DFT results

| Crystal | Theory | Remark | Calculated lower sheet's gap [eV] | Calculated upper sheet's gap [eV] |
|---|---|---|---|---|
| MgCl₂/HfS₃ bilayer | HSE06 with r2SCAN's spin-orbit shift | - | 1.94 | 7.44 |
| WSe₂/MgPSe₃ bilayer | HSE06 with r2SCAN's spin-orbit shift | - | 3.04 | 1.72 |
| InOCl on PbI2 | HSE06 with r2SCAN's spin-orbit shift | - | 2.54 | 4.25 |
| SnO/Mo₀.₇₅W₀.₂₅Se₂ bilayer | HSE06 with r2SCAN's spin-orbit shift | - | 1.78 | 3.96 |
| Mg(OH)₂/Sb₂Te₃ bilayer | HSE06 with r2SCAN's spin-orbit shift | - | 0.718 | 4.69 |
| InOCl/HfSe₃ bilayer | HSE06 with r2SCAN's spin-orbit shift | - | 1.05 | 4.25 |
| HgI₂/WSe₂ bilayer | HSE06 with r2SCAN's spin-orbit shift | - | 1.72 | 2.56 |
| Mo₀.₅W₀.₅Se₂/MoSe₂ bilayer | HSE06 with r2SCAN's spin-orbit shift | - | 1.79 | 1.76 |
| MoTe2 on MoSe2 | HSE06 with r2SCAN's spin-orbit shift | - | 1.79 | 1.37 |
| arsenene/BiTeBr bilayer | HSE06 with r2SCAN's spin-orbit shift | - | 1.41 | 2.12 |
| PtSeS/Mo₀.₂₅W₀.₇₅S₂ bilayer | HSE06 with r2SCAN's spin-orbit shift | - | 2.05 | 2.11 |
| antimonene on In2Se3-up | HSE06 with r2SCAN's spin-orbit shift | unreliable, as it has next to no gap | 1.50 | 1.47 |
| In2Se3-down/SnSe₂ bilayer | HSE06 with r2SCAN's spin-orbit shift | unreliable, as it has next to no gap | 1.45 | 1.50 |
| MgAl₂Se₄/Mo₀.₇₅W₀.₂₅Te₂ bilayer | HSE06 with r2SCAN's spin-orbit shift | - | 1.33 | 2.10 |
| ZrSe₃/MoS₂ bilayer | HSE06 with r2SCAN's spin-orbit shift | - | 2.07 | 1.22 |
| ZrS₂/Mo₀.₅W₀.₅S₂ bilayer | HSE06 with r2SCAN's spin-orbit shift | - | 2.05 | 1.98 |
| PtSTe/HfS₃ bilayer | HSE06 with r2SCAN's spin-orbit shift | - | 1.94 | 1.23 |
| MoSe₂/MoSSe bilayer | HSE06 with r2SCAN's spin-orbit shift | - | 1.94 | 1.79 |
| MgBr₂/Mo₀.₇₅W₀.₂₅Se₂ bilayer | HSE06 with r2SCAN's spin-orbit shift | - | 1.78 | 5.90 |
| HfSe₂/WSe₂ bilayer | HSE06 with r2SCAN's spin-orbit shift | - | 1.72 | 1.13 |
| InOCl/MoSTe bilayer | HSE06 with r2SCAN's spin-orbit shift | - | 1.49 | 4.25 |
| Mo0.5W0.5Te2 on SnSe2 | HSE06 with r2SCAN's spin-orbit shift | unreliable, as it has next to no gap | 1.45 | 1.29 |
| WSeTe/HfSe₂ bilayer | HSE06 with r2SCAN's spin-orbit shift | unreliable, as it has next to no gap | 1.13 | 1.49 |
| SnS₂/MgPSe₃ bilayer | HSE06 with r2SCAN's spin-orbit shift | - | 3.04 | 2.46 |
| LaOCl/PtTe₂ bilayer | HSE06 with r2SCAN's spin-orbit shift | - | 0.646 | 5.90 |
| In2Se3-tet/BiTeBr bilayer | HSE06 with r2SCAN's spin-orbit shift | - | 1.41 | 1.50 |
| MoTe2 on PtSSe | HSE06 with r2SCAN's spin-orbit shift | - | 2.11 | 1.37 |
| GaS/SbI₃ bilayer | HSE06 with r2SCAN's spin-orbit shift | - | 2.42 | 3.30 |
| Mo₀.₅W₀.₅S₂/ZrSe₂ bilayer | HSE06 with r2SCAN's spin-orbit shift | - | 1.08 | 2.05 |
| BN/Bi₂Se₃ bilayer | HSE06 with r2SCAN's spin-orbit shift | - | 0.915 | 5.65 |
| ZrSeS on Mo0.75W0.25Se2 | HSE06 with r2SCAN's spin-orbit shift | - | 1.78 | 1.38 |
| WS₂/antimonene bilayer | HSE06 with r2SCAN's spin-orbit shift | - | 1.47 | 2.04 |